DFT results

- NOCl (space group Pnma): r2SCAN+D3(BJ) cell volume per atom 18.0 A^3/atom
- Fe2P-type Pt2Ge (space group P-62m, No. 189): HISS+SOC cell volume per atom 15.1 A^3/atom
- Cd3HgTe4 (space group Fmm2), -0.75% uniaxial strain along [110]: HSE maximum first-shell Cd–neighbour separation r_max 2.841 Å
- Bi2S3 (space group P2_1/m, No. 11), same cell size and shape as Bi2Se3: optPBE-vdW median optical transition energy E_med 3.286 eV